InGaScSb3 (space group I4mm), Hg substituting for In, 1 in 5; PBEsol; DOS within ~0.4 eV of EF: 0.471 states/eV per atom